{"formula": "a-Al2O3/a-InGaZn4O7 stack", "case": "O atom (bonded to 3 Al at 1.78 to 1.85 Å; 5.7 Å from the defect's centre; 2.4 Å into the amorphous Al2O3 from the interface) at interstitial O (charge -2; 0.3 Å into the amorphous Al2O3 from the interface) in a stack", "xc": "HSE06 ΔSCF", "remark": "atoms' shifts narrowly missed their lab check; one small model of the interface; includes a wider rearrangement of the stack; atoms move off their sites", "core-level O 1s binding-energy shift (relative to the mean line inside the amorphous Al2O3 without the defect) [eV]": -0.71}
{"formula": "supported Mn_4 cluster on θ-TaN(0001) terminated by a complete NH layer at the next N positions", "case": "lowest-energy structure found, unreacted with the surface", "xc": "RPBE", "remark": "the same calculation in r2SCAN+rVV10 missed its lab check; rests on an intact structure that is metastable against reacting with the surface; an idealized termination", "binding energy per atom against isolated adatoms (positive if bound) [eV]": -0.14, "binding energy per atom against free atoms (positive if bound) [eV]": 1.62}
{"formula": "the reaction AlHF2* → AlHF* + F* on Pt(111)", "xc": "RPBE//rev-vdW-DF2", "remark": "this method puts whole depositions too far uphill", "reaction energy (each species adsorbed separately) [eV]": 1.15}
{"formula": "saturated AlN(10-10) with one Al–NH2 bond per topmost Al and one N–H bond per topmost N", "case": "band of the wag of NH2 bonded to Al (the lower in wavenumber of 2 such; 2 modes per cell) at the reacting site before the step N-H* + N-Hf(NH2)3* → (N)2Hf(NH2)2* + NH3 (earlier: HfCl4 binds at N-H and loses Cl as HCl, then NH3 replaces the grafted group's Cl with NH2, releasing HCl (three times)), simulation cell of 0.9 nm²", "xc": "rev-vdW-DF2", "harmonic wavenumber (intensity-weighted mean) [cm-1]": 625}
{"formula": "InF3 (01-12) surface", "case": "reaction In(DME)* + 3 F* → In vacancy + InF3(DME)(g) (DME = 1,2-dimethoxyethane) at a top In atom (originally bonded to 6 F), cell area 1.17 nm²", "xc": "r2SCAN+rVV10", "remark": "not checked against measurements", "desorption energy of the etch product [eV]": 4.70}
{"formula": "Be/Ti co-doped zinc-blende GaN (16.7% Be and 16.7% Ti, as fractions of cation sites)", "case": "relaxed lattice parameters and positions (zero stress), one Ga32Be8Ti8N48 SQS, no configurational averaging", "xc": "PBEsol", "remark": "not checked against measurements", "lattice constant a [Å]": 4.428}
{"formula": "a-Nb2O5", "case": "reaction Nb-O + CH3OH → Nb-OCH3 + H-O of one molecule with one Nb-O bond, molecular precursor state at one 135° Nb–O–Nb bridge selected for a low transition state, bond to be broken 2.05 Å, 6 O on the attacked Nb, 2 Nb on the leaving O", "xc": "r2SCAN+rVV10", "remark": "a learned potential made the glass", "Bader charge of the attacked Nb [e]": 2.88, "Bader charge of the leaving O [e]": -1.08, "Bader charge of the molecule's O [e]": -1.22, "Bader charge of the transferred H [e]": 0.68}
{"formula": "one Pb atom on a free-standing octahedral (1T) SnS2 monolayer missing one S atom from the upper face and a nearest S atom from the lower face", "case": "at the highest point of the minimum-energy path through the sheet", "xc": "r2SCAN+rVV10", "distance from the sheet's mid-plane [Å]": 3.25, "Bader charge of Pb [e]": 0.98, "Hirshfeld moment of Pb [μB]": 0.00, "net spin moment [μB]": 0.0, "shortest Pb-S distance [Å]": 2.59, "deformation energy of the sheet [eV]": 3.67}
{"formula": "GaN", "case": "vacancy–manganese defect pair (V_{N}–Mn_{Ga}), charge +2, spin 3/2, about Cs symmetry, nucleus: Ga with 3 N at 1.89 Å, 3.45 Å from the atom with the most spin", "xc": "PBEsol on HSE06 geometries", "remark": "may be spin-contaminated", "quadrupole coupling eQVzz/h of ⁶⁹Ga [MHz]": 85.6, "net spin on the atom (in its Voronoi cell) [electrons]": -0.100}
{"formula": "gaseous Hf(C9H20N3)2Cl2 (C9H20N3 has SMILES CCN=C([N-]C(C)(C)C)N(C)C)", "case": "from the crystal with space group P21/c, 4 formula units per primitive cell, hypothetical packing copied from the Zr analogue, an ordered model of a disordered crystal", "xc": "rev-vdW-DF2", "dipole moment [D]": 7.37, "mean Hf-Cl bond length [Å]": 2.410, "mean Hf-N bond length [Å]": 2.208}
{"formula": "gas-phase abstraction Sc(acac)3 + H → Sc(CH3C(O)CHC(CH2)O)(acac)2 + H2", "case": "acac: acetylacetonate", "xc": "ωB97X-D3(BJ)", "C-H distance (reacting bond in the first reactant) [Å]": 1.10, "C-H Mayer bond order (reacting bond in the first reactant)": 0.95, "Hirshfeld charge on the Sc in the first reactant [e]": 0.54, "Hirshfeld charge on the C at the reaction site in the first reactant [e]": -0.11}
{"formula": "HfSi2", "sg": "Cmcm, #63", "case": "freestanding 1.18-nm-thick (110)-oriented thin film, 20-layer slab, Si-terminated on both sides, outermost Si–Si interlayer spacing 0.38 Å before relaxation, transport along [1-10] at 300 K", "xc": "RPBE on rescaled r2SCAN geometries", "remark": "not checked against measurements", "ballistic conductance per width (Fermi level shifted by -0.2 eV) [G₀/nm]": 3.37, "ballistic conductance per width (Fermi level shifted by -0.1 eV) [G₀/nm]": 3.16, "ballistic conductance per width (Fermi level shifted by +0.1 eV) [G₀/nm]": 3.80, "ballistic conductance per width (Fermi level shifted by +0.2 eV) [G₀/nm]": 3.47}